Computed values

[ωB97M-V/SMD//B3LYP-D4 with no outer waters] [Hf(C₅H₇NO₄)(OH)₂(H₂O)₂] in aqueous solution, distorted pentagonal bipyramidal, singlet, ligand bound by 1 amine N and 2 carboxyl O; ligand, in any protonation state: L-glutamate: Hf IAO atomic charge = 1.69 e, intrinsic atomic orbital charge on the L-glutamate ligand = -1.07 e, mean IAO partial charge on the H₂O ligands = 0.17 e, mean IAO partial charge on the OH ligands = -0.48 e, partial charge on the most positive H atom from intrinsic atomic orbital analysis = 0.439 e
[DFT (r2SCAN)] beta-trisilicon tetranitride, B-P pair (B_Si–P_Si), charge +1, C1 symmetry, atom: the defect's B, with 4 N as neighbours (remark: the defect has a further local mode, which wasn't calculated): highest single-atom vibrational wavenumber with all other atoms frozen = 782 cm⁻¹, middle principal Einstein frequency of the atom with the rest of the lattice held fixed = 685 cm⁻¹, lowest vibrational wavenumber from the single-atom partial Hessian (all other atoms frozen) = 512 cm⁻¹
[hybrid DFT (HSE06)] zinc-blende carborundum, W-for-Si substitution (W_Si), q = +1, 1 unpaired spin (remark: from a small supercell, whose images affect the defect strongly; the force constants are rough): spring constant along the W–C axis for each of the 4 nearest C atoms = 16.8 eV/Å²
[PBEsol on r²SCAN geometries] an extra In atom in amorphous HfO2, charge +3, Fermi level at mid-gap, mean over cells' lowest sites (remark: not checked against measurements; a learned potential made the glass; the glass settled further in some cells): heat of solution relative to bulk In = 0.61 eV, solution energy referenced to the isolated In atom = -2.11 eV